Computed values

According to rev-vdW-DF2//r2SCAN+rVV10, the reaction N(g) → N(surface) on clean Ir(111) surface after uptake of 3.9 N atoms/nm² (A = 0.76 nm² per surface cell) (remark: r2SCAN+rVV10 missed its lab check) has an average reaction energy from zero to this coverage of -5.32 eV. According to r2SCAN+rVV10, one lithium atom on an unsupported InSe monolayer with one selenium vacancy on the upper side (adsorption from the upper side, relaxed) has a QB(Li) of 0.91 e, an atomic moment of lithium by Hirshfeld analysis of 0.00 Bohr magnetons, a total magnetic moment of 1 Bohr magnetons and a shortest Li–Se interatomic distance of 2.53 Å. According to PBEsol ΔSCF on r2SCAN geometries, interstitial gallium paired with substitutional aluminum on the gallium site in beta-gallium sesquioxide (charge +1, on the Ga site with 4 O at 1.84 to 1.87 Å, atom: O with 1 Al at 1.72 Å and 2 Ga at 1.85 to 1.92 Å, 1.7 Å from the defect) (remark: such values missed their lab check) has an O 1s binding energy shift with respect to the corresponding site in the pristine bulk of 0.39 eV and an O 1s XPS chemical shift vs. the mean of all oxygen sites in the defect-free crystal of 0.50 eV. At the TASK level, an O vacancy in the interfacial region of orthorhombic Hf0.5Zr0.5O2(100) on amorphous Al2O3 (layer: amorphous Al2O3, distance from interface 1: 0.0 Å, bonded atoms: 2 Al + 1 Hf + 1 Zr) (remark: one site in one model; shallow levels aren't counted; a lower structure may be missing) shows a preferred charge state with EF at the top of the valence band of orthorhombic Hf0.5Zr0.5O2 of 2 e and a favoured charge state with the Fermi level at the conduction band edge of orthorhombic Hf0.5Zr0.5O2 of -1 e. At the CCSD(T)//ωB97X-D3(BJ) level, the gas-phase dissociative electron attachment e⁻ + BMeCl → BMe + Cl⁻ (remark: not checked against measurements) shows a 0 K thermochemical limit for the reaction of 0.40 eV. At the r2SCAN level, a single interstitial Al atom in a-TaN (relaxed from the largest voids, site-averaged) (remark: a learned potential made the glass) shows a Bader charge of Al at the saddle point of the lowest-barrier hop of 2.27 e, a V_Bader(Al) at the lowest-barrier saddle point of 4.8 Å^3, a magnetic moment on Al at the transition state for the lowest-energy-barrier hop of 0.0 Bohr magnetons and a shortest interatomic distance to Al at the saddle point of the minimum-barrier jump of 1.85 Å. According to r2SCAN, interstitial Ag in wurtzite GaN (P63mc) (remark: this charge state isn't settled) has a Bader charge of the Ag atom in charge state +2 of 0.47 e. At the transition-state theory on r2SCAN+rVV10 level, H2O adsorbed on a full inhibitor layer of trimethoxy(propyl)silane (bound by Si(nPr)(OMe)3 → SiC6H15O3* + ½ H2; 1.9 per nm²) on bare Ru(0001) slab (slab cell with a surface area of 1.57 nm²) (remark: this method missed its lab check on layers' densities and losses) shows a log10 of the molecular desorption rate constant in s⁻¹ at 150 °C of 12.6. At the PBEsol on r2SCAN+rVV10 geometries level, the 180° domain wall on (10-10) in wurtzite Al0.667Sc0.167Y0.167N (the zigzag inversion boundary IDB*, one random arrangement of 216 sites) (remark: not checked against measurements) shows a domain wall formation energy (DWE) of 144 mJ/m² and a mean barrier for sideways motion of the flat domain wall by one step of 337 mJ/m². At the HSE06 on r2SCAN geometries level, an O atom (neighbours Zn at 1.90 Å (which has 4 O), Zn at 1.94 Å (4 O), Zn at 1.98 Å (4 O), In at 2.12 Å (4 O); 2.99 Å from the defect) at an O vacancy (charge +1; the missing O was bonded to 3 In; nearest metals In at 1.9 Å, In at 2.0 Å, In at 2.2 Å, Zn at 3.1 Å and In at 3.2 Å) in amorphous-phase InGaZnO4 (remark: not checked against measurements; a learned potential made the glass; it may ionize in a larger cell; this form is never the stable one in HSE06) shows an isotropic component of the ¹⁷O hyperfine tensor of -72.8 MHz, a ¹⁷O hyperfine principal value (smallest in magnitude) of -59.2 MHz, a principal ¹⁷O hyperfine coupling constant of intermediate magnitude of -59.4 MHz and a largest-magnitude ¹⁷O A-tensor principal component of -99.8 MHz. At the ωB97M-V/SMD//B3LYP-D4 level, the aqueous oxidation of the Si-H bond of Si(OSiH3)2(SiH3)-H (a cluster model of silicon's native oxide) by peracetic acid (reactants plus 3 explicit H2O, etchant conc. 1 M, multistep oxidative route) (remark: this method missed its lab check; the change with temperature is unreliable) shows a ΔG‡ at 80 °C (maximum rise in G from the reactants or any prior minimum) of 113.9 kJ mol⁻¹ and a common logarithm of the transition-state theory (TST) rate per bond per second in 1 molar etchant at 80 °C of -4.0. According to DD-RSH-CAM, interstitial O in γ-InSe (R3m) (remark: a further charge may be stable; a lower state may be missing; this method missed its lab check) has an only stable charge state of 0.00 e. At the PBE0-D3(BJ)/SMD//B3LYP-D4 level, breaking of the Ta–O bond in the Ta2O5 model compound TaO(OH)2-OTaO(OH)2 by ethanoic acid under aqueous conditions (pathway with the entering group first bound to the metal, at 1 M etchant with 3 more explicit waters) (remark: this method missed its lab check; the change with temperature is unreliable; the metal has fewer neighbors than in many solids, so may react far more easily than its film; the metal may hold too few waters; ωB97M-V's barriers on metals are below measured ones; forms with a further bridge, which can be much lower, were left out) shows a common logarithm of the transition-state theory (TST) rate per bond per second in 1 molar etchant at 80 °C of 2.1. According to ωB97X-D3(BJ), the reactant complex of the gas-phase abstraction Ru(C6H6)(chd) + Cl → Ru(cyclo[CH2CHCHCHCHCH])(C6H6) + HCl (doublet; chd: 1,3-cyclohexadiene) has a C-H internuclear distance for the bond broken in going from reactants to products of 1.10 Å, a C-H MBO (bond broken on reaction) of 0.94, a distance between the Cl and H atoms that become bonded in the reaction of 3.32 Å and a Mayer bond order of the Cl–H bond formed in the reaction of 0.00. At the r2SCAN+rVV10 level, the reaction NH2* + OctPO3H2 → C8H18O3P* + NH3 (OctPO3H2 = octylphosphonic acid) on amorphous Si3N4 with 4.3 NH2 and 4.3 NH per nm² (2.33 nm² cell) (remark: its edge-sharing tetrahedra may be unusually reactive; one patch of a glass that a learned potential made; other bonds change too; the slab has a lower form) shows a newly formed Si-O bond length in the product of 1.72 Å. At the LDA on r2SCAN+rVV10 geometries level, a vacuum-separated ZrO2 (111) slab containing 8 cation planes and constructed from the non-centrosymmetric orthorhombic structure (space group Pca2_1) (P ∥ c, 4 H2O(ads) per face, 46 Å² cell) (remark: not checked against measurements; includes the effect of the field from its faces' net charge) shows a surface excess energy per unit area relative to the parent crystal and gaseous H2O at 0 K, averaged over both sides of -0.506 J m⁻² and an E − E_ref (ref.: bulk monoclinic P21/c with isolated H2O at 0 K) of -50.3 meV per cation.